{"formula": "CH₃CH₂OH* dissociation to CH₃CH₂O* and H* on Rh(111) with 1.9 preadsorbed methylcyclopentadienyl groups per nm²", "case": "slab area 1.57 × 10⁻¹⁴ cm² per cell", "xc": "harmonic transition-state theory on r2SCAN+rVV10//rev-vdW-DF2", "remark": "the same calculation in rev-vdW-DF2 missed its lab check on clean surfaces' barriers; any barrier to entering the layer is left out; the slab's lower magnetic state isn't used", "log10 of the reactive sticking probability at 300 °C, assuming no blocking by the layer": -1.3}
{"formula": "elementary step MoO₂I₂* → MoO₂I* + I* on I-covered Mo(321) with 5.4 preadsorbed I atoms per nm²", "case": "slab area 1.11 × 10⁻¹⁴ cm² per cell", "xc": "harmonic transition-state theory on rev-vdW-DF2", "remark": "this method missed its lab check on clean surfaces' barriers; the saddle has no imaginary mode on a rigid slab; the layer rearranges into a higher form than its reference, and a lower one may exist; may be too fast, as any rise to the separated fragments isn't counted", "log10 of the reactive sticking probability at 300 °C, assuming no blocking by the layer": 0.0}
{"formula": "the reaction O2* → 2 O* on Ru(10-15) precovered with 1.2 dmbd per nm²", "case": "1.69 nm² cell, dmbd: 2,3-dimethylbutadiene", "xc": "harmonic transition-state theory on r2SCAN+rVV10//rev-vdW-DF2", "remark": "the same calculation in rev-vdW-DF2 missed its lab check on clean surfaces' barriers; any barrier to entering the layer is left out", "log10 of the reactive sticking probability at 300 °C, assuming no blocking by the layer": 0.0}
{"formula": "splitting of surface-bound CH₃CH₂OH into surface-bound CH₂CH₂OH and H on the iridium (111) surface already carrying 1.9 ethylcyclopentadienyl ligands per square nanometer", "case": "slab area 1.61 × 10⁻¹⁴ cm² per cell", "xc": "harmonic transition-state theory on rev-vdW-DF2", "remark": "this method missed its lab check on clean surfaces' barriers; any barrier to entering the layer is left out", "log10 of the reactive sticking probability at 300 °C, assuming no blocking by the layer": -5.7}
{"formula": "dissociation of adsorbed SiH₃N(CH₃)₂ into adsorbed N(CH₃)₂ and SiH₃ on the Co/Si-terminated CoSi(100) surface bearing 2.6 acetylacetonate (acac) per nm²", "case": "1.56 nm² cell, acac: acetylacetonate", "xc": "harmonic transition-state theory on rev-vdW-DF2", "remark": "this method missed its lab check on clean surfaces' barriers; only an estimate, as no saddle converged; may be too fast, as any rise to the separated fragments isn't counted", "log10 of the reactive sticking probability at 300 °C, assuming no blocking by the layer": -15.6}
{"formula": "surface Al(C₂H₅)₃ splitting into Al(C₂H₅)₂ and C₂H₅, all adsorbed, on Al-terminated θ-CuAl₂(001) precovered with 2.2 hfac per nm²", "case": "1.83 nm² cell, hfac: hexafluoroacetylacetonate", "xc": "harmonic transition-state theory on optB88-vdW//rev-vdW-DF2", "remark": "the same calculation in rev-vdW-DF2 missed its lab check on clean surfaces' barriers; the barrier may be too high, as the path starts above the reactants' lowest state; the surface itself rearranges; counts from the reactant's rearranged layer; the top may be too high, as its layer is in a higher form than the reactant's; the search may have missed a lower arrangement of the layer; any barrier to entering the layer is left out; only an estimate, as no saddle converged; may be too fast, as any rise to the separated fragments isn't counted", "log10 of the reactive sticking probability at 300 °C, assuming no blocking by the layer": -2.7}